Mg4Pt3AuGa2 in C2, (001) in-plane biaxial strain of +3%, no out-of-plane cell relaxation / r²SCAN / minimum optical phonon frequency ω_min at the Γ point (imaginary modes negative): 53.85 cm⁻¹
CdGeBi2 in I-42d / r²SCAN / minimum optical phonon frequency ω_min at the Γ point (imaginary modes negative): 14.69 cm⁻¹
scheelite YNbO4, under uniaxial strain of -0.75% in the [001] direction / r²SCAN / minimum optical phonon frequency ω_min at the Γ point (imaginary modes negative): 112.1 cm⁻¹ / average ε_∞: 4.437 / polarization-averaged long-wavelength refractive index: 2.106 / optical anisotropy Δn (n_e − n_o): -0.067
CaMgAsO4F in C2/c / r²SCAN / minimum optical phonon frequency ω_min at the Γ point (imaginary modes negative): 53.74 cm⁻¹ / average ε_∞: 2.812 / polarization-averaged long-wavelength refractive index: 1.677; vs observed: refractive index = 1.66 (tilasite, single crystal, at 589 nm, single listed index)
Cs2AgRhH6 in P-3m1 / PET-OMAD-S (machine-learned potential) / minimum optical phonon frequency ω_min at the Γ point (imaginary modes negative): 29.89 cm⁻¹
MoC in Cmcm, at p = 8 GPa / GGA-PBEsol / minimum optical phonon frequency ω_min at the Γ point (imaginary modes negative): 137.5 cm⁻¹
α-Pt2Si, under uniaxial strain of +1% in the [001] direction / HSE / minimum optical phonon frequency ω_min at the Γ point (imaginary modes negative): 133.5 cm⁻¹
ordered CaIn0.5Ga0.5P in P4mm, at p = 3 GPa / SevenNet-0 (machine-learned potential) / minimum optical phonon frequency ω_min at the Γ point (imaginary modes negative): 25.76 cm⁻¹
TiS2 in P42/mnm / GGA-PBEsol / minimum optical phonon frequency ω_min at the Γ point (imaginary modes negative): 53.13 cm⁻¹
Ga3AsSb2 in P63mc / GGA-PBEsol / minimum optical phonon frequency ω_min at the Γ point (imaginary modes negative): 29.73 cm⁻¹ / average lattice thermal conductivity at 300 K: 15.51 W/(m·K) / κ_L (⊥ c, 300 K): 17.36 W/(m·K) / c-axis component of the lattice thermal conductivity tensor at 300 K: 11.82 W/(m·K) / average lattice thermal conductivity of the isotopically pure crystal at 300 K: 15.80 W/(m·K)
In3Al2NP4 in Imm2 / GFN1-xTB (tight binding) / minimum optical phonon frequency ω_min at the Γ point (imaginary modes negative): 49.80 cm⁻¹
MgHfPd2 in Fm-3m, +2% biaxial strain in the (111) plane / GGA-PBEsol / minimum optical phonon frequency ω_min at the Γ point (imaginary modes negative): 88.18 cm⁻¹
LaSc3S4 in Pm-3m, (001) in-plane biaxial strain of +1.5%, no out-of-plane cell relaxation / MACE-MPA-0 (machine-learned potential) / minimum optical phonon frequency ω_min at the Γ point (imaginary modes negative): 36.52 cm⁻¹
Ni3Co in Pm-3m, on the lattice of Ni3Sn / GGA-PBEsol / minimum optical phonon frequency ω_min at the Γ point (imaginary modes negative): 140.2 cm⁻¹
Co2ZrGe2 in I4/mmm, +1.6% equibiaxial strain in (110) / GGA-PBEsol / minimum optical phonon frequency ω_min at the Γ point (imaginary modes negative): 134.2 cm⁻¹
CdAl2S4 in P-42m, with the lattice vectors of MgAl2S4 / GGA-PBEsol / minimum optical phonon frequency ω_min at the Γ point (imaginary modes negative): 81.57 cm⁻¹
MgAsSe2Br in C2/m / PET-OMat-S (machine-learned potential) / minimum optical phonon frequency ω_min at the Γ point (imaginary modes negative): 36.87 cm⁻¹ / average lattice thermal conductivity at 300 K: 1.253 W/(m·K) / average lattice thermal conductivity of the isotopically pure crystal at 300 K: 1.263 W/(m·K)
TaNbAsP in Pmm2, -2% biaxial strain in the (001) plane / SevenNet-l3i5 (machine-learned potential) / minimum optical phonon frequency ω_min at the Γ point (imaginary modes negative): 60.56 cm⁻¹
Ca2AuN in R-3m / MACE-MPA-0 (machine-learned potential) / minimum optical phonon frequency ω_min at the Γ point (imaginary modes negative): 71.52 cm⁻¹
Ba2GaSi3 in Pmm2 / PET-OMAD-S (machine-learned potential) / minimum optical phonon frequency ω_min at the Γ point (imaginary modes negative): -66.98 cm⁻¹
ScNb2Mn3 in P4/mmm, at p = 8 GPa / r²SCAN (remark: doubtful: the cells may be in different spin or electronic states, so their differences needn't come from the stated change) / minimum optical phonon frequency ω_min at the Γ point (imaginary modes negative): 91.87 cm⁻¹
RuPtGaAl in F-43m / GGA-PBEsol / minimum optical phonon frequency ω_min at the Γ point (imaginary modes negative): 155.2 cm⁻¹ / λ_ep: 0.241 / electron mean free path λ (300 K): 22.52 nm
ordered In0.4Ga0.2Al0.4Sb in Imm2 / DFT-LDA / minimum optical phonon frequency ω_min at the Γ point (imaginary modes negative): 40.11 cm⁻¹
Na3Li3TePo2 in Imm2 / r²SCAN / minimum optical phonon frequency ω_min at the Γ point (imaginary modes negative): 43.82 cm⁻¹ / average ε_∞: 4.606 / polarization-averaged long-wavelength refractive index: 2.146